Computed values

Rb3LaIrO6 in P63/mmc
functional: DFT (r2SCAN)
magnetic moment: 0.00 μB/atom

Ba4PbO6 in R-3c
functional: DFT (r2SCAN)
magnetic moment: 0.00 μB/atom

Ba2CdSbP in Cmc21
functional: r2SCAN+rVV10
magnetic moment: 0.00 μB/atom

monoclinic InGaO₃
functional: DFT (r2SCAN)
magnetic moment: 0.00 μB/atom

hafnium thallium lead boride (Hf₅TlPbB₈) in P3m1
functional: DFT (r2SCAN)
magnetic moment: 0.00 μB/atom

RbAc₆P₅Te₂ in R3̄m
functional: hybrid DFT (HSE06)
magnetic moment: 0.00 μB/atom

Pr-Ni compound Pr₂Ni₁₇ in P6₃/mmc
functional: DFT (r2SCAN)
remark: 4f moments left out
magnetic moment: 0.47 μB/atom

NaPtAsS₂ in Pca2₁
functional: rev-vdW-DF2
magnetic moment: 0.00 μB/atom